Calculated properties

According to HSE06 hybrid DFT, Mg on Hf's site next to interstitial H in HfO2 (Pca21) (remark: the host may rearrange around Mg_Hf–H_i(+2); a lower state of Mg_Hf–H_i(+2) may be missing; shallow levels aren't counted) has a most positive stable charge state of 2 e.